First-principles data

DFT (LDA) run on 1L MgCl2 on 1L ZrS2 in parallel orientation with AbC BcA registry, stacking written from the bottom layer up, anion sites capitalized, lattice mismatch fully accommodated by strain (remark: not checked against measurements) finished: energy relative to AbC AbC stacking = 12.73 meV per unit cell, interlayer spacing between the facing atomic planes = 3.000 Å, electrostatic potential step (vacuum above minus below) = 71.3 mV, interlayer shear mode of rigid layers = 15.4 cm-1, interlayer breathing mode of rigid layers = 41.2 cm-1